Task: estimate the PET-OMat-S (machine-learned potential) result for the (100) surface of TaCo2B4 [Immm] (7.6 Å film).
Answer: γ_surf 3.06 J m-2

Q: What does HSE06 give for the (100) face of Al5BaNiPt [No. 44] (6.2-Å-thick slab) (remark: doubtful: it includes the strain energy of another functional's geometry)?
A: The γ_surf is 1.26 J m-2.

Task: estimate the PBEsol result for the (101) face of Ba5In4Mg4 [No. 12] (9.4-Å-thick slab) (remark: doubtful: the cells may differ in a second way, such as a distortion that only some of them made, so their differences needn't come from the stated change).
Answer: γ_surf 0.52 J m-2

Task: estimate the r2SCAN result for the (110) face of MnP-type GePt (4.7-Å-thick slab).
Answer: γ_surf 1.20 J m-2

Task: estimate the r²SCAN+rVV10 result for the (100) face of AgCd2GaSe4 [No. 121] (15.0-Å-thick slab).
Answer: γ_surf 0.70 J m-2

Q: What does PET-OMat-S (machine-learned potential) give for the (11-20) face of hexagonal La2O2S (4.0-Å-thick slab)?
A: The γ_surf is 0.74 J m-2.

Q: What does HSE06 give for the (010) surface of BaIn4Sb2 [C2/m] (12.7 Å film) (remark: doubtful: it includes the strain energy of another functional's geometry)?
A: The γ_surf is 0.36 J m-2.

Task: estimate the PBEsol result for the (110) surface of KNa2Sb [Fm-3m] (13.6 Å film).
Answer: γ_surf 0.39 J m-2